First-principles data

Al4NP2Sb (space group Amm2, #38), shear strain of +1.5% between the [010] and [001] directions
functional: LAK
density of states within about 0.2 eV of the Fermi energy: 0.111 states/eV per atom

WRhCoCu (space group F-43m, #216)
functional: PBEsol
density of states within about 0.2 eV of the Fermi energy: 0.899 states/eV per atom
average Fermi velocity: 2.092 10⁵ m/s
degree of spin polarisation around EF: 19.00 %

W2Nb2C3 (space group C2/m, #12)
functional: BLYP
density of states within about 0.2 eV of the Fermi energy: 0.386 states/eV per atom

Al2Fe3Ge (space group R-3m, #166)
functional: PBEsol
remark: not the ground state
density of states within about 0.2 eV of the Fermi energy: 0.503 states/eV per atom
degree of spin polarisation around EF: -23.07 %
maximum spin magnetic moment on a single atom: 1.568 μB
magnetocrystalline anisotropy energy (positive for an easy axis): 0.135 meV atom⁻¹
E_MCA/V (easy axis positive): 1.712 MJ/m³
orbital moment of the most magnetic element: 0.055 μB

PdTe5 (space group C2/m), +2% biaxial strain in the (001) plane
functional: PBEsol
remark: doubtful: it relaxed to a cell whose proportions differ from the given one's by over 8%
density of states within about 0.2 eV of the Fermi energy: 0.252 states/eV per atom
energy relative to the unstrained structure: 4.497 meV atom⁻¹
⟨σ∥⟩ (tension positive): 1.346 GPa

CoPtPd2Si5 (space group P3m1, #156)
functional: PBEsol
density of states within about 0.2 eV of the Fermi energy: 0.389 states/eV per atom

SnPt2S2Se4 (space group P3m1, #156)
functional: LDA+SOC
density of states within about 0.2 eV of the Fermi energy: 0.143 states/eV per atom

Y2CoMnCSi2 (space group Cm, #8)
functional: HLE17
density of states within about 0.2 eV of the Fermi energy: 0.544 states/eV per atom

La2Pd4As3Sb (space group P-4m2, #115)
functional: HSE06
density of states within about 0.2 eV of the Fermi energy: 0.352 states/eV per atom

Co2Cu3Ni3 (space group Pm, #6)
functional: PBEsol
density of states within about 0.2 eV of the Fermi energy: 0.998 states/eV per atom
degree of spin polarisation around EF: -66.89 %
maximum spin magnetic moment on a single atom: 1.704 μB

Pd2Ni3In3 (space group P-62m)
functional: r²SCAN
density of states within about 0.2 eV of the Fermi energy: 0.446 states/eV per atom

Ni3Al (space group Cmmm, #65)
functional: rSCAN
density of states within about 0.2 eV of the Fermi energy: 0.801 states/eV per atom

GaB4P5 (space group R3m, #160), -0.5% biaxial strain parallel to (0001)
functional: MS0
density of states within about 0.2 eV of the Fermi energy: 0.056 states/eV per atom

Ti3Fe2Pd (space group P4/mmm, #123), +3% (001) biaxial strain, out-of-plane dimension fixed
functional: r²SCAN
density of states within about 0.2 eV of the Fermi energy: 0.657 states/eV per atom
⟨σ∥⟩ (tension positive): 10.94 GPa

TaCu3 (space group P63/mmc, #194)
functional: LDA
density of states within about 0.2 eV of the Fermi energy: 0.812 states/eV per atom

2H-NbS2 (space group P63/mmc), +1.5% biaxial strain in the (0001) plane
functional: GFN1-xTB (tight binding)
remark: doubtful: it relaxed to a cell whose proportions differ from the given one's by over 8%
density of states within about 0.2 eV of the Fermi energy: 1.474 states/eV per atom
energy relative to the unstrained structure: 3.810 meV atom⁻¹
⟨σ∥⟩ (tension positive): 2.098 GPa

V2Mn (space group I4/mmm, #139)
functional: LDA (VWN)
density of states within about 0.2 eV of the Fermi energy: 0.497 states/eV per atom
average Fermi velocity: 5.081 10⁵ m/s

MnFeHfGa2 (space group I-4m2), on the lattice of MnFeHfSi2
functional: LDA
density of states within about 0.2 eV of the Fermi energy: 0.643 states/eV per atom
degree of spin polarisation around EF: -19.54 %
maximum spin magnetic moment on a single atom: 1.924 μB
magnetocrystalline anisotropy energy (positive for an easy axis): 0.232 meV atom⁻¹
E_MCA/V (easy axis positive): 2.813 MJ/m³
orbital moment of the most magnetic element: 0.016 μB

NiS2 (space group Pnnm, #58)
functional: PBEsol
density of states within about 0.2 eV of the Fermi energy: 0.743 states/eV per atom
Voigt–Reuss–Hill shear modulus: 40.34 GPa
Young's modulus (Voigt–Reuss–Hill average): 109.3 GPa
VRH Poisson's ratio: 0.355
polycrystalline longitudinal elastic wave velocity vl: 6.162 km/s
isotropic aggregate VS: 2.924 km/s

Fe2MnPd (space group Fm-3m, #225), external pressure of 20 GPa
functional: r²SCAN
density of states within about 0.2 eV of the Fermi energy: 0.661 states/eV per atom
average Fermi velocity: 3.386 10⁵ m/s
degree of spin polarisation around EF: -68.14 %
maximum spin magnetic moment on a single atom: 3.203 μB

Zr2CoPtCu2In2 (space group P-4m2, #115)
functional: PBEsol+SOC
density of states within about 0.2 eV of the Fermi energy: 0.710 states/eV per atom
maximum spin magnetic moment on a single atom: 0.672 μB
highest atom-resolved orbital moment mL in absolute value: 0.046 μB

La2NiCu (space group Amm2, #38), shear strain of +4.5% between the [100] and [001] directions
functional: WC
density of states within about 0.2 eV of the Fermi energy: 0.950 states/eV per atom
average Fermi velocity: 2.819 10⁵ m/s
energy relative to the unstrained structure: 1.899 meV atom⁻¹
shear stress: 0.741 GPa

Ta3RhFe2Al3 (space group P-62m, #189), keeping the Hf3RhFe2Al3 lattice
functional: optB86b-vdW
density of states within about 0.2 eV of the Fermi energy: 0.576 states/eV per atom
degree of spin polarisation around EF: 9.77 %
maximum spin magnetic moment on a single atom: 0.467 μB

Sb2Ga2SSe5 (space group P-3m1), +1% uniaxial strain along [11-20], other dimensions held
functional: rev-vdW-DF2
density of states within about 0.2 eV of the Fermi energy: 0.184 states/eV per atom
energy relative to the unstrained structure: 0.611 meV atom⁻¹
applied uniaxial stress (σ > 0 for tension): 0.865 GPa